{"compound": "Ni-Ag-Cu compound NiAgCu2", "space_group": "I-4m2, #119", "method": "DFT (PBEsol)", "lowest optical phonon at the zone centre (negative if imaginary) [cm⁻¹]": 138.5, "resistivity from phonons at 300 K (in the basal plane) [μΩ cm]": 2.858, "resistivity from phonons at 300 K (along c) [μΩ cm]": 2.530, "electron-phonon coupling constant λ": 0.095, "electrons' mean free path at 300 K [nm]": 32.17}
{"compound": "lead cadmium selenide PbCdSe2", "space_group": "Pmc2_1, #26", "method": "DFT (PBEsol)", "lowest optical phonon at the zone centre (negative if imaginary) [cm⁻¹]": 13.19, "mean electronic relative permittivity": 8.266, "long-wavelength refractive index (mean over directions)": 2.875}
{"compound": "In3Ga4P6As", "space_group": "R3m, #160", "system": "+1.5% equibiaxial strain in (0001)", "method": "MACE-MPA-0+D3(BJ) (machine-learned potential)", "lowest optical phonon at the zone centre (negative if imaginary) [cm⁻¹]": 32.47}
{"compound": "Sc6WO12", "space_group": "R-3", "method": "DFT (PBEsol)", "lowest optical phonon at the zone centre (negative if imaginary) [cm⁻¹]": 132.8}